Computed values

According to PBEsol (partly with r2SCAN force constants) + T-matrix and Boltzmann transport, an interstitial ruthenium atom in AlN (charge +2, defect conc. 1E20 cm-3, w/o free-carrier scattering) (remark: the same calculation in r2SCAN missed its lab check on dopants that give free carriers; the defect's scattering is probably a little low) has a mean phonon-defect scattering rate (2 THz) of 2.7 ns⁻¹, a mean phonon-defect scattering rate (3 THz) of 17 ns⁻¹, a mean phonon-defect scattering rate (4 THz) of 66 ns⁻¹, a mean phonon-defect scattering rate (6 THz) of 230 ns⁻¹, a mean phonon-defect scattering rate (8 THz) of 170 ns⁻¹ and a mean phonon-defect scattering rate (12 THz) of 190 ns⁻¹. At the HISS level, missing N atom near the interface of a SiO2 film on GaN(1-100) (4.4 Å into the GaN from interface 1, site bonded to 4 Ga) (remark: one site in one model; the same calculation in HSE06 missed its lab check) shows a transition level above valence band of GaN (+3/+1) of 0.77 eV, a transition level above valence band of GaN (+1/0) of 3.43 eV and a transition level above valence band of GaN (0/-1) of 3.58 eV. According to ωB97X-D3(BJ), the vapor-phase conversion of SiHCl2CH3 and Al(CH3)3 into SiCl2(CH3)2 and AlH(CH3)2 by exchange of ligands has a reaction entropy at 298 K and 1 bar of -6.5 J/(mol K) and a zero-point contribution to the reaction enthalpy of -0.9 kJ/mol. According to DFT-r2SCAN, an added Ga atom in a-Ta3N5 (total cell charge +3, mean over cells of the lowest-energy site) (remark: this method missed its lab check; a learned potential made the glass) has a distance from Ga to its nearest atom of 1.94 Å. According to DFT-r2SCAN, a free-standing 0.88 nm thick (100) film of TaN in Fm-3m, no. 225 (4-monolayer film, J ∥ [001], 300 K) (remark: not checked against measurements) has a ballistic conductance per width (Fermi level shifted by -0.2 eV) of 14.2 G₀/nm, a ballistic conductance per width (Fermi level shifted by -0.1 eV) of 14.3 G₀/nm, a ballistic conductance per width (Fermi level shifted by +0.1 eV) of 14.4 G₀/nm and a ballistic conductance per width (Fermi level shifted by +0.2 eV) of 14.4 G₀/nm. According to TASK on r2SCAN geometries, GaAlAs2 (P-4m2) with Mg on 6.25% of the Al sites (6.8×10²⁰ cm⁻³) (ordered alloy, periodic array of neutral dopants, at the undoped r2SCAN lattice, no spin-orbit coupling) (remark: not checked against measurements) has a calculated band gap of the undoped host of 1.996 eV. At the rev-vdW-DF2 level, the reaction Ir(C2H4)2(acac)* → Ir(CH3C(O)CC(CH3)O)(C2H4)2* + H* on Ir(111) precovered with 6.2 CH3 per nm² (1.61 nm² cell, acac: acetylacetonate) shows a C-H distance in the transition state (breaking bond) of 1.57 Å, a magnitude of the transition state's imaginary frequency (rigid slab) of 770 cm-1, a net Bader charge on the adsorbate in the transition state of -0.29 e and a zero-point correction to the forward barrier of -0.18 eV. According to harmonic transition-state theory on RPBE//rev-vdW-DF2, the splitting of surface-bound CH3CH2OH into surface-bound CH2CH2OH and H on the ruthenium (0001) surface already carrying 1.9 cyclopentadienyl ligands per square nanometer (slab area 1.59 × 10⁻¹⁴ cm² per cell) (remark: the reactant is unbound in this method, so this means little) has a log10 of the forward rate constant in s⁻¹ (200 °C) of 2.7, a log10 of the forward rate constant in s⁻¹ (300 °C) of 4.3 and a log10 of the forward rate constant in s⁻¹ (400 °C) of 5.5.